With r2SCAN-L, we obtain for HfTi2V6Mn3 in Immm (remark: doubtful: it includes the strain energy of another functional's geometry) an energy of mixing from TiV2Mn and HfV2Mn in the Immm structure of 3.819 meV/atom.